Computed values

Crystal; Case; Theory; Remark; Al–Se bond length at 5-coordinated Al [angstrom]; Minimum bond length d(Al–Te) for Al in 5-fold coordination [angstrom]; Largest Al-Te separation within the 5-atom coordination shell of Al [angstrom]; Minimum bond length d(Al–Se) for Al in 6-fold coordination [angstrom]; Largest Al-Se separation within the 6-atom coordination shell of Al [angstrom]; Minimum bond length d(Al–Te) for Al in 6-fold coordination [angstrom]
α-In₂Se₃-type monolayer of Al₂Se₂Te (Se-Al-Te-Al-Se from the bottom); uniform switching path, fixed lattice constants, at the barrier top; r2SCAN+rVV10; not checked against measurements; 2.47; 2.56; 3.71; 2.45; 2.53; 2.79